First-principles data

Sn₃Hg₂PbS₆ (P3̄1m) by r²SCAN (remark: doubtful: the cell and its end members may not have kept one structure) → excess enthalpy over a mechanical mixture of P3̄m1 SnHgS₂ and P3̄m1 SnPbS₂ 56.62 meV/atom